Computed values

HSE06 ΔSCF on r²SCAN+rVV10 geometries predicts that a Cl atom (in AlClHO; bonded to Al) of the adsorbed product of the step O-AlCl2* + H2O → O-AlCl(OH)* + HCl (earlier: AlCl3 monomer binds at O-H and loses Cl as HCl) on amorphous InGaZnO4 surface with OH at an areal density of 6.9 nm⁻² (areal coverage of 0.86 per square nanometer) (remark: not checked against measurements; one small patch, and a learned potential made the glass; the surface is metastable, as it has a lower form; the product may have lower forms) has a ΔEB(Cl 2p3/2) relative to Al-bonded Cl in AlCl3 gas of -2.86 eV.

LAK on r²SCAN geometries gives the O atom (of those within 4 Å) whose 1s level changes most at an O vacancy (charge 0) in amorphous In-Ga-Zn oxide (In:Ga:Zn = 3:1:2) (remark: such values missed their lab check; a learned potential made the glass; some sites may ionize in a larger cell; some sites include a lasting rearrangement of the glass) a mean absolute ¹⁷O NQCC (C_Q) of 18 oxygen sites of 2.91 MHz, a ¹⁷O C_Q magnitude (min of 18 sites) of 0.29 MHz, a maximum absolute nuclear quadrupole coupling constant C_Q of oxygen-17 among 18 sites of 5.73 MHz, a 1σ variation over 18 sites in the unsigned ¹⁷O NMR quadrupolar coupling C_Q of 1.27 MHz, a mean magnitude of the ¹⁷O quadrupolar coupling constant C_Q over the 3 sites coordinated by 3 In and 1 Zn of 1.61 MHz and a size of the quadrupole coupling C_Q of ¹⁷O (mean over the 3 sites where it's bonded to 1 In, 1 Ga and 2 Zn) of 2.81 MHz.

DFT-r2SCAN predicts that decohesion between adjacent (210) planes in Si [Fd-3m] (bulk interplanar distance at the cut d = 0.61 Å) has an unrelaxed E_sep (opening δ = 1.4 Å) of 3.346 J m⁻², an unrelaxed E_sep (opening δ = 1.9 Å) of 4.021 J m⁻², an unrelaxed E_sep (opening δ = 2.6 Å) of 4.303 J m⁻², an unrelaxed E_sep (opening δ = 3.6 Å) of 4.466 J m⁻² and an unrelaxed cleavage energy at full separation of 4.499 J m⁻².

RPBE ΔSCF on r²SCAN+rVV10 geometries predicts that a surface Mo atom (bonded to 10 Mo, and to Cl of the adsorbate; level with the adsorbate-free surface's top heavy atom; one of 4 alike) beside reacted AlCl3 (split into AlCl (on Mo) and 2 × Cl (on Mo)) on adsorbate-free Mo(110) (areal coverage of 0.89 per square nanometer) (remark: its lab check passed, but had no case like this; other products may be lower) has a Mo 3d5/2 core-level binding energy relative to EF (calibrated against one experimental peak) of 227.73 eV and an EB(Mo 3d5/2) − EB(substrate Mo 3d5/2) of -0.17 eV.

r²SCAN+rVV10 gives Pd_5/AlN(10-10) (clean surface) (lowest-energy structure lying parallel to the surface) a minimum Pd-Pd interatomic distance in the cluster of 2.58 angstrom, a distance to the nearest surface N atom of 2.05 angstrom, a net Bader charge of the cluster of -1.33 e, a net Hirshfeld spin moment of the cluster of 1.6 μ_B and an E_adh, frozen free-cluster reference (positive = bound) of 10.94 eV.

DFT-r2SCAN gives an In atom (bonded to 6 O; 3.94 Å from the defect) at an O vacancy (charge 0; the missing O was bonded to 2 In and 3 Zn; nearest metals Zn at 1.7 Å, In at 2.0 Å, Zn at 2.2 Å, Zn at 2.6 Å and In at 2.6 Å) in amorphous In-Zn oxide (In:Zn = 1:1) (remark: not checked against measurements; a learned potential made the glass; with the core hole its sign may differ) an initial-state indium 1s core-electron binding energy minus its mean value in the film without defects of 0.04 eV and an In 1s BE shift (initial state only, same atom, defective minus pristine) of 0.06 eV.

transition-state theory on r²SCAN+rVV10 predicts that the reaction Si-O + H2O → Si-OH + H-O of one molecule with one Si-O bond in BPSG (Si28B6P4O75 model, Si:B:P = 14:3:2) (one site chosen for a low-lying TS, d(Si–O) = 1.62 Å, ∠Si–O–Si = 133°, 4 O on the attacked Si, 2 Si on the leaving O) (remark: not checked against measurements; the glass is a bond-switching model; no tunnelling or back reaction) has a log10 prefactor (s⁻¹, incl. ZPE term, 900 °C) of 13.6.

DFT-HSE06 predicts that Cu3Au-type NbIr3 (r2SCAN-relaxed structure) has a ballistic conductance per unit area across the (001) plane of 0.541 ×10¹⁵ S/m², a ballistic conductance per unit area across the (110) plane of 0.516 ×10¹⁵ S/m² and a ballistic conductance per unit area across the (111) plane of 0.526 ×10¹⁵ S/m².

r²SCAN+rVV10 gives monoclinic (P21/c) Hf0.5Zr0.5O2 with Co on 6.25% of the cation sites and compensating vacancies on 3.12% of the O sites (stress-free, one quasi-random Hf15Zr15Co2O62 cell) an εr^S (static, mean) of 17.9, a lowest principal low-frequency permittivity at constant strain, electronic plus ionic of 15.1, an intermediate principal low-frequency dielectric constant at constant strain, ionic plus electronic of 18.9 and a largest principal static εr at constant strain of 19.8.

r²SCAN+rVV10 predicts that single W atom on freestanding 1T-SnS2 monolayer with one S vacancy in the top S layer (remark: not checked against measurements; may not be converged; a trap on the path costs more to leave; from below, a trap on the path costs more to leave) has an activation energy for passing through the sheet from above, starting from the landing site of 0.75 eV and an Eb(bottom→top) through the sheet, referenced to the landing site of 0.07 eV.

transition-state theory on ωB97M-V//PBE0-D3(BJ) predicts that the gas-phase reaction SiBr4 + H2O → SiBr3(OH) + HBr (remark: not checked against measurements; the barrier from the reactants' complex may be much higher) has a decadic logarithm of the rate per molecule (s⁻¹) at T = 200 °C with 100 Pa of the co-reactant of -5.8, a decadic logarithm of the rate per molecule (s⁻¹) at T = 300 °C with 100 Pa of the co-reactant of -4.3 and a decadic logarithm of the rate per molecule (s⁻¹) at T = 400 °C with 100 Pa of the co-reactant of -3.2.

DFT-r2SCAN gives an unsupported 1.82-nm-thick nanosheet with (110) faces, made of NiAl [Pm-3m] (9-atomic-layer slab, ordered F adsorption on the top side at a coverage of 8.6 × 10¹⁴ atoms/cm²) a F height above the topmost atom of the film of 1.26 angstrom and a shortest F–Al adsorbate–substrate distance of 1.90 angstrom.

PW6B95-D3(BJ)//ωB97X-D3(BJ) predicts that gaseous NiH(acac) (acac: acetylacetonate) (remark: the singlet is spin-contaminated, so the true gap may be twice this) has a ΔE(triplet → singlet) of 25.4 kJ/mol.

optB86b-vdW on r²SCAN geometries gives a molybdenum interstitial defect in TiB2 [P6/mmm] (remark: not checked against measurements; may not be converged with the cell's size; it pushes an atom of Ti off its site) an E_sol(Mo) vs. bulk Mo of 12.33 eV.

r²SCAN + Landauer transport gives W substituting for Ni at the (110) twin boundary in MnP-type NiSi (1.47 solute atoms per nm²) (remark: this method missed its lab check on pure metals' clean boundaries; may not be converged) a ΔγGB (specific resistance change from the clean GB) of 0.4 fΩ m², a RA product of 1.57 fΩ m², an average probability of electron reflection of 48.8 % and a Landauer G/A of 0.3099 ×10¹⁵ S/m².

RPBE//r²SCAN+rVV10 predicts that Br adsorbed on clean Ag(100), coverage 3.0 nm⁻² (cell area 1.33 nm²) (remark: r2SCAN+rVV10 missed its lab check on level shifts) has a work function of 4.80 eV and a work function change relative to the unmodified surface of 0.75 eV.